Calculated properties

An O atom (neighbours Ga at 1.86 Å (which has 4 O), Ga at 1.88 Å (4 O), Ga at 1.92 Å (2 O); 2.72 Å from the defect) at an O vacancy with one H 2.1 Å away (charge 0; as H on metal; the missing O was bonded to 2 Ga; the metals nearest to the vacant site are Ga at 1.2 Å, Ga at 2.2 Å, Ga at 3.2 Å, Ga at 3.5 Å and Ga at 3.5 Å) in amorphous Ga2O3 was studied in HSE06 on r²SCAN geometries (remark: not checked against measurements; a learned potential made the glass; this form is never the stable one in HSE06), where its A$_{iso}$(¹⁷O) equals -50.5 MHz, its ¹⁷O hyperfine coupling A$_{xx}$ (smallest-magnitude principal value) equals -45.5 MHz, its ¹⁷O hyperfine principal value (intermediate in magnitude) equals -45.7 MHz and its principal ¹⁷O hyperfine coupling constant of largest magnitude equals -60.4 MHz.
An O atom (neighbours Ga at 1.91 Å (which has 4 O), In at 2.15 Å (4 O), In at 2.15 Å (6 O), Zn at 2.18 Å (5 O); 3.19 Å from the defect) at an O vacancy with one H 3.1 Å away (charge 0; as H on metal; the missing O was bonded to 2 In and 2 Ga; the metals nearest to the vacant site are Zn at 2.2 Å, In at 2.2 Å, In at 2.3 Å, In at 2.5 Å and Ga at 3.6 Å) in amorphous indium gallium zinc oxide with an atomic ratio of In:Ga:Zn = 3:2:1 was studied in r²SCAN (remark: not checked against measurements; a learned potential made the glass; it may ionize in a larger cell; this form is never the stable one in HSE06), where its A$_{iso}$(¹⁷O) equals -66.9 MHz, its ¹⁷O hyperfine coupling A$_{xx}$ (smallest-magnitude principal value) equals -60.1 MHz, its ¹⁷O hyperfine principal value (intermediate in magnitude) equals -60.3 MHz and its principal ¹⁷O hyperfine coupling constant of largest magnitude equals -80.3 MHz.
Within HSE06 on r²SCAN geometries, an O atom (neighbours Zn at 1.87 Å (which has 3 O), In at 2.15 Å (5 O), In at 2.20 Å (6 O); 2.97 Å from the defect) at an O vacancy with one H 3.0 Å away (charge 0; as H on metal; the missing O was bonded to 2 Ga and 1 Zn; the metals nearest to the vacant site are Zn at 2.1 Å, In at 2.1 Å, In at 2.5 Å, Ga at 3.2 Å and Ga at 3.6 Å) in amorphous indium gallium zinc oxide with an atomic ratio of In:Ga:Zn = 2:3:1 (remark: not checked against measurements; a learned potential made the glass; this form is never the stable one in HSE06) is found to have an A$_{iso}$(¹⁷O) of -87.0 MHz, a ¹⁷O hyperfine coupling A$_{xx}$ (smallest-magnitude principal value) of -69.0 MHz, a ¹⁷O hyperfine principal value (intermediate in magnitude) of -70.0 MHz and a principal ¹⁷O hyperfine coupling constant of largest magnitude of -121 MHz.
Within LAK on r²SCAN geometries, an O atom (neighbours Zn at 1.90 Å (which has 4 O), In at 2.00 Å (3 O), In at 2.07 Å (5 O); 3.54 Å from the defect) at an O vacancy holding one H (charge 0; as H on metal; the missing O was bonded to 1 In and 3 Zn; nearest metals Zn at 1.9 Å, Zn at 2.1 Å, Zn at 2.3 Å, In at 2.5 Å and Ga at 3.7 Å) in a-InGaZnO$_{4}$ (cooling rate 270 K/ps) (remark: not checked against measurements; a learned potential made the glass; the structure isn't a minimum in HSE06; this form is never the stable one in HSE06) is found to have an A$_{iso}$(¹⁷O) of -52.9 MHz, a ¹⁷O hyperfine coupling A$_{xx}$ (smallest-magnitude principal value) of -41.5 MHz, a ¹⁷O hyperfine principal value (intermediate in magnitude) of -42.1 MHz and a principal ¹⁷O hyperfine coupling constant of largest magnitude of -75.2 MHz.